Computed values

trigonal YOF, La$_{\mathrm{Y}}$ center by HSE06 (remark: this charge state isn't settled) -> shortest La–F separation, defect charge +3 2.30 Å, off-center distance of the La dopant, charge state +3 0.47 Å, shortest La–O separation, defect charge +2 2.33 Å, off-center distance of the La dopant, charge state +2 0.38 Å, shortest La–O separation, defect charge -1 2.36 Å, off-center distance of the La dopant, charge state -1 0.06 Å